Simulation summary

LDA gives Y$_{6}$Zn$_{2}$AlIn$_{3}$ (space group No. 107) (remark: doubtful: it includes the strain energy of another functional's geometry) a mixing enthalpy with respect to P4/mmm Y$_{3}$ZnAl$_{2}$ and P4/mmm Y$_{3}$ZnIn$_{2}$ of 5.069 meV atom⁻¹.